DFT results

We ran r2SCAN+rVV10 on tetrakis(dimethylamido)hafnium adsorbed on a full inhibitor layer of butanoic acid (bound by nPrCOOH + OH* → C4H7O2* + H2O; 3.4 per nm²), less one molecule per cell, on amorphous SiO2 with 4.1×10¹⁴ OH/cm² (1.45 nm² surface unit cell) (remark: not checked against measurements; one patch of a glass that a learned potential made; the slab has a lower form) and found that its adsorption energy for molecular (undissociated) adsorption, negative if favourable is -1.03 eV.